crystal & space group & case & functional & remark & result \\
\hline
non-crystalline In-Ga oxide of metal composition In:Ga = 2:1 & - & O atom (bonded to 2 In and 2 Ga; 2.99 Å from the defect) at interstitial H (charge -1; as H on metal; nearest metals Ga at 1.8 Å, In at 1.9 Å, Ga at 2.5 Å, Ga at 2.9 Å and Ga at 3.1 Å) & HSE06 on r²SCAN geometries & such values missed their lab check; a learned potential made the glass; usually not the lowest form at this charge; the sign means little, as η is near 1 & C_Q(¹⁷O) -1.31 MHz \\
GaN in the flat-layer P6_3/mmc-type hexagonal structure (planarity imposed), with Zn on 8.33% and Zr on 8.33% of cation sites & - & clamped to the wurtzite phase's (0001) plane at 0% biaxial strain, one quasi-random Ga40Zn4Zr4N48 cell & r²SCAN+rVV10 & not checked against measurements & ΔE vs. wurtzite film 446.3 meV per formula unit \\
interstitial Cl in amorphous Ga-Zn oxide (Ga:Zn = 1:2) & - & Fermi level at the conduction band minimum, against ½Cl2 & DD-PBE0 & a learned potential made the glass; not checked against measurements & SD of E$_{form}$ over sites (charge state -1) 0.31 eV \\
non-crystalline In-Zn oxide of metal composition In:Zn = 5:1 & - & O atom (bonded to 4 In at 2.11 to 2.44 Å), defect-free, quenched sample 4 & HSE06 on r²SCAN geometries & such values missed their lab check; a learned potential made the glass & C_Q(¹⁷O) 2.24 MHz \\
diamond cubic Si & Fd-3m & Zn on Si's site next to interstitial F, net spin 1 μB at charge 0 and 0 μB at charge -1 & DFT-HSE06 & from an extrapolated curve; such barriers missed their lab check, and real ones can be far lower & electron capture barrier E$_{b}$ (classical, CCD, initial charge state q = 0) 0.32 eV; ΔE$_{b}$ for hole capture, q = -1 (classical, from potential energy curves along the configuration coordinate) 0.21 eV \\
gas-phase dissociative ionization e⁻ + P(NEtMe)2(OH) → P(NEtMe)(OH) + NEtMe⁺ (rearranged) + 2 e⁻ & - & - & PBE0-D3(BJ)//ωB97X-D3(BJ) & not checked against measurements & 0 K thermochemical limit for the reaction 8.17 eV \\
an extra H atom in amorphous Ta50Si20N30 & - & in one cell, at the highest saddle of the easiest endless path, with nearby atoms Si 1.88, Ta 1.91, Ta 2.35 Å away & DFT-r2SCAN & a learned potential made the glass & net Bader charge of the hydrogen atom -0.53 e; approx. partial volume V_H 0.4 Å³; displacement of the most displaced host atom (Si) 0.87 Å \\
isolated Ti adatom on V(110) & - & - & r²SCAN+rVV10 & this method missed its lab check on barriers; the slab's magnetism may be an artefact & minimum activation energy for surface diffusion by hopping 0.068 eV \\
AlN & P6$_{3}$mc & lattice Al atom given an initial recoil energy, wurtzite structure, bonded to 4 N, 192-atom cell at 0 K, kicked along [-0.52 1 -0.48 0.13], 41° from pointing at a bonded neighbour, on a line that passes 0.4 Å from the Al atom 3.1 Å ahead, one trajectory after a recoil of 61.6 eV & r²SCAN molecular dynamics & - & PKA kinetic energy at t = 36.14 fs 0.54 eV; PKA kinetic energy at t = 54.12 fs 0.38 eV; PKA kinetic energy at t = 80.07 fs 0.23 eV; PKA kinetic energy at t = 121.36 fs 0.20 eV; PKA kinetic energy at t = 182.47 fs 0.41 eV; PKA kinetic energy at t = 271.26 fs 0.23 eV \\
bare hexagonal La2O3(0001) & - & ordered monolayer of the sulfonic acid C6H6O3S (R-SO3H → RSO3* + H*, R = phenyl, H* on a surface anion), 3.74 molecules per nm², 2 per cell & r²SCAN+rVV10 on rev-vdW-DF2 geometries & this kind of calculation missed its lab check; such changes were mostly too negative; includes a rearrangement of the surface & work function shift relative to the uncoated surface, from the vacuum potential step in the absence of band bending -0.97 eV \\
clean W(110) & - & Ru atom (in C8H10O2Ru; bonded to 6 C, and to 2 W of the surface) of the adsorbed product of the step Ru(dmbd)(CO)3 → Ru(dmbd)(CO)2* + CO* (dmbd = 2,3-dimethylbutadiene), coverage 0.88 per nm² & PBEsol ΔSCF on r²SCAN+rVV10 geometries & not checked against measurements; the product may have lower forms; less sure for a transition metal in a compound & core-level Ru 3d5/2 binding-energy shift (relative to Ru bonded to 7 C in gaseous Ru(dmbd)(CO)3, after adding the adsorbate-free surface's work function) -2.07 eV \\
6-layer stack of BN in Ab Bc Ab Ca Bc Ca stacking & - & sites lettered from the bottom, anions in capitals & DFT (LDA) & not checked against measurements; the LDA lacks long-range dispersion & per-interface interlayer cohesive energy 10.28 meV/Å^2 \\
the reaction H2* → 2 H* on Si-terminated tetragonal WSi2(112) precovered with 12.1 O per nm² & - & 1.24 nm² cell & optB88-vdW//rev-vdW-DF2 & the same calculation in rev-vdW-DF2 missed its lab check on clean surfaces' barriers; the surface itself rearranges; the layer rearranges into a higher form than its reference, and a lower one may exist; the barrier may be too high, as the path starts above the reactants' lowest state; may include a further rebuilding of the surface; the products may have a lower form, or attract & transition-state energy relative to the separately adsorbed products 0.92 eV \\
α-cristobalite SiO2(101) with 4.9 single silanols per nm² & - & reaction O-Cr(acac)2* + H2O → O-Cr(OH)(acac)* + Hacac (co-reactant's ligand exchange; following O-H* + Cr(acac)3 → O-Cr(acac)2* + Hacac; the grafted Cr is bonded to one O and one OH of the surface), 1.63 nm² cell & r²SCAN+rVV10 & - & Cr–O distance for the bond formed in the reaction, in the product 1.87 Å; H–O distance for the bond formed in the reaction, in the product 0.98 Å \\
amorphous In-Ga-Zn oxide (In:Ga:Zn = 3:1:1) & - & O atom (bonded to 2 In and 1 Zn; 2.59 Å from the defect) at interstitial H (charge -1; as a hydroxyl; nearest metals Zn at 2.5 Å, In at 2.6 Å, In at 2.6 Å, Ga at 2.6 Å and In at 2.9 Å) & LAK on r²SCAN geometries & such values missed their lab check; a learned potential made the glass; metals trap two of the electrons, and in HSE06 such forms are almost never as stable as charge +1; includes a lasting rearrangement of the glass & C_Q(¹⁷O) 3.17 MHz \\
initially clean Al(100) after adsorption of 12.6 I atoms per nm² & - & reaction 1/2 I2(g) → I(surface), 1.27 nm² cell & RPBE//r²SCAN+rVV10 & r2SCAN+rVV10 missed its lab check; a lower structure may exist; a rebuilt layer, which a real surface needn't reach & average ΔE of reaction over the coverage range from zero to the present coverage -0.74 eV; interval-averaged reaction energy (coverage from 9.4/nm² to the current coverage) -0.13 eV \\
amorphous Ga-Zn oxide (Ga:Zn = 5:1) & - & Ga atom (neighbours O at 1.81, 1.82 and 1.87 Å; nearest metal Ga at 2.80 Å; 1.83 Å from the defect) with the most spin in its sphere at an O vacancy with one H 2.5 Å away (charge 0; as H on metal; the missing O was bonded to 2 Ga and 1 Zn; the metals nearest to the vacant site are Ga at 1.7 Å, Ga at 1.8 Å, Zn at 2.4 Å, Ga at 2.9 Å and Ga at 3.1 Å) & DFT-r2SCAN & not checked against measurements; a learned potential made the glass; this method's Ga and In couplings were 30 to 70% too small in two measured radicals; the isotropic part lacks core polarization; this form is never the stable one in HSE06 & isotropic hyperfine parameter for ⁶⁹Ga 1127 MHz; ⁶⁹Ga hyperfine tensor eigenvalue closest to zero 1056 MHz; gallium-69 principal hyperfine parameter A of intermediate magnitude 1057 MHz; principal ⁶⁹Ga HFCC (largest in magnitude) 1267 MHz \\
the reaction CoCp(CO)2* → CoCp(CO)* + CO* on Co/Si-terminated CoSi(100) precovered with 6.4 Cl per nm² & - & 1.56 nm² cell & optB88-vdW//rev-vdW-DF2 & the same calculation in rev-vdW-DF2 missed its lab check on clean surfaces' barriers; the barrier may be too high, as the path starts above the reactants' lowest state & difference in gas-referenced transition-state energy between the covered and clean surfaces (covered − clean) 1.53 eV \\
NiAl & Pm-3m & Bi migration by the vacancy mechanism, on Al's site, paired with a vacancy of Al & RPBE on r²SCAN geometries & not checked against measurements; an upper bound; activation energies built on it missed their lab check & E$_{m}$ (3D) 2.19 eV; maximum saddle-point energy of the dopant-moving jumps, with the lowest dopant–vacancy pair as zero 0.99 eV \\
OSG (SiCOH) with one methyl group per Si atom (modeled as Si$_{22}$C$_{22}$O$_{33}$H$_{66}$) & - & one Cl2 molecule & r²SCAN on r²SCAN+rVV10 geometries & not checked against measurements; the glass is a bond-switching model; for the intact gas, which may also react with the glass; in some cells what the saddle joins is unconfirmed, or the barrier is only a lower bound for its path, or a lower path may be missing, or one of the path's saddles is unconfirmed, so the barrier may be too low, or the top is approximate, as no saddle converged & overall permeation barrier along the optimal minimum-energy path (MEP) through the glass, referenced to the isolated gas species (5-cell median) 0.78 eV; median diffusion barrier over 5 cells (highest point on the lowest-barrier path through the glass, relative to the lowest-energy site) 0.91 eV \\
a-In–Ga–Zn–O with cation ratio In:Ga:Zn = 1:4:1 & - & Ga atom (bonded to 5 O at 1.87 to 2.01 Å), defect-free, quenched sample 5 & HSE06 on r²SCAN geometries & such values missed their lab check; a learned potential made the glass & ⁷¹Ga quadrupole coupling constant (C_Q) -14.3 MHz \\
surface reaction cyclo[C(O)CCHCHCHCH](ads) → cyclo[C(O)CCCHCHCH](ads) + H(ads) on Ir(100) & - & - & optB88-vdW//rev-vdW-DF2 & the same calculation in rev-vdW-DF2 missed its lab check & activation barrier relative to the adsorbed reactant 0.54 eV \\
Bi solute at the Σ13 (510)/[001] symmetrical tilt grain boundary of bcc Mo & - & one solute atom per 0.76 nm² & RPBE & only its sign in r2SCAN was checked against measurements & Δ(2γ_int) per solute atom in the Rice-Wang model, solute in the as-cleaved position (negative = embrittling) -2.44 eV \\
a free-standing (110) film of 8 cation layers cut from tetragonal (P42/nmc) HfO2 & - & indexed on a 3.6 × 3.6 × 5.2 Å cell, with 2 × (O replaced by 2 F) on each face per 26 Å² cell & HSE06 on r²SCAN+rVV10 geometries & not checked against measurements; the bare film is only metastable; it may have no barrier to the lower form; only metastable & substitution energy per O replaced with 2 F, relative to the clean slab, with HF as reactant and H$_{2}$O as by-product (negative if exothermic) -2.584 eV; shift in bulk-based ionization potential from the bare-slab value (averaged over both surfaces) 0.06 eV \\
chlorinated α-Al$_{2}$O$_{3}$(0001) bearing 5.1 nm⁻² terminal Cl and 5.1 nm⁻² bridging OH & - & reaction O-H* + ZrCl4 → O-ZrCl3* + HCl (first ligand exchange), 1.37 nm² cell & transition-state theory on r²SCAN+rVV10 & this method missed its lab check on barriers & lg(k/s⁻¹) for passage over the barrier from the adsorbed state at 300 °C -4.2; lg(k/s⁻¹) for passage over the barrier from the adsorbed state at 400 °C -1.7 \\
clean Co(0001) & - & surface Co atom (bonded to 9 Co, and to N of the adsorbate; 0.2 Å above the adsorbate-free surface's top heavy atom) beside intact adsorbed BuNH2, coverage 1.19 per nm² & r²SCAN on r²SCAN+rVV10 geometries & - & ground-state partial charge on Co from Bader analysis 0.15 e; QTAIM charge of Co in the presence of the core hole, including the hole's charge 0.04 e; Co atomic spin moment (ground state) 1.81 μB; spin moment on the cobalt atom in the core-hole final state 0.55 μB \\
Zn_Si near the a-SiO$_{2}$/a-InGaZnO$_{4}$ interface & - & 2.1 Å into the amorphous SiO2 from interface 2, at a site bonded to 4 O & DFT-r2SCAN & one site in one model; a metastable level in HSE06; includes a wider rearrangement of the stack; involves a charge at which the stack's own anions bond to each other; not converged with the cell's size; the same calculation in HSE06 missed its lab check & trap energy E$_{T}$ − E$_{V}$ for the 0/-1 transition, with respect to the a-InGaZnO$_{4}$ valence band 0.81 eV \\
In$_{2}$O$_{3}$ (amorphous) & - & In atom (bonded to 6 O; 3.95 Å from the defect) at an O vacancy (charge +2; the missing O was bonded to 3 In; nearest metals In at 2.2 Å, In at 2.3 Å, In at 2.4 Å, In at 3.1 Å and In at 3.2 Å) & DFT-r2SCAN & not checked against measurements; a learned potential made the glass; without the cell's charged background, about 0.2 eV higher per unit of positive charge; with the core hole its sign may differ & initial-state contribution to the In 1s binding energy shift from the average over In atoms in the defect-free film 0.13 eV; initial-state In 1s core-level binding energy shift relative to the same atom in the defect-free structure 0.02 eV \\
wurtzite GaN & P6$_{3}$mc & vacancy–O defect pair (V$_{\mathrm{Ga}}$–O$_{\mathrm{N}}$), net spin 2 μB at charge 0 and 1 μB at charge -1 & DFT-HSE06 & the spin is unsure & (-/0) thermodynamic transition level above the valence band edge 1.43 eV; (-/0) thermodynamic transition level below the conduction band edge 1.78 eV \\
a 6-atom Bi cluster on bare rutile TiO2(110) & - & unreacted with the surface & DFT-PBEsol & the same calculation in r2SCAN+rVV10 missed its lab check; depends on the slab's thickness; the flat form isn't level & relative energy of the upright or heaped isomer with respect to the flat-lying isomer -1.54 eV \\
LaSi$_{2}$ & I4$_{1}$/amd & random substitution of silicon by lanthanum, 6.2 per 100 lattice sites, or 9% of the Si sites & DFT-PBEsol & from only two cells; the lattice partly rebuilt itself on relaxing; a cell changed shape, which a film might not allow & volumetric mass density 5.36 g/cm³; relative volume difference from the pristine crystal with the same number of sites (uncertain by 0.5 percentage points or more) 6.2 % \\
InAlP2 & P-4m2 & interstitial N & G0W0@r²SCAN + r²SCAN relaxation energies & a lower state may be missing; not converged with the cell's size; not checked against measurements & (-/0) thermodynamic transition level above the valence band edge 1.15 eV \\